Simulation summary

Crystal & Case & Functional & Remark & Result \\
\hline
amorphous SiO2 with 2.1 OSiMe3 and 2.1 OH per nm² & etch step (*O)3Si(OH) + HF(g) + NH3(g) → (*O)2SiF(OH) + *OH + NH3(g) (HF breaking the Si-O back bond, with NH3 as the proton's relay), at the Si that starts bonded to O at 1.60, O at 1.61, O at 1.62 and O at 1.65 Å, whose 1.61 Å bond breaks, 1.45 nm² cell & rev-vdW-DF2//r2SCAN+rVV10 & r2SCAN+rVV10 missed its lab check on barriers; a lower path may exist; a proton is already shared or passed in the adsorbed state; one patch of a glass that a learned potential made; one site of one small amorphous model & barrier height ΔE‡ above the adsorbed pre-reaction complex 1.64 eV \\
Ge(001)-(2×1) with no spectator adsorbates around the reaction site & reaction CH3* → CH2* + H* (decomposition of an adsorbed fragment; the group's H moves to a surface Ge atom that is three or more bonds from its site) at the two atoms of one dimer (Ge-CH3 and Ge-H), slab model with a 2.56 nm² lateral cell & rev-vdW-DF2//r2SCAN+rVV10 & r2SCAN+rVV10 missed its lab check on barriers; a lower path may exist; may be too high, as neighbouring dimers tilt alike at a saddle & ΔE‡ 2.75 eV \\
Si(100)-(2×1):F with one F per dimer atom & etch step (*O)(*Si)(*SiF)SiF + HF(g) → (*O)(*Si)SiF2 + *SiHF (HF breaking the Si-Si dimer bond; O inserted in one of its back bonds), simulation box with 1.18 nm² in-plane area & HSE06-D3(BJ)//r2SCAN+rVV10 with a CCSD(T) cluster correction & r2SCAN+rVV10 missed its lab check on barriers & barrier height ΔE‡ above the adsorbed pre-reaction complex 1.87 eV \\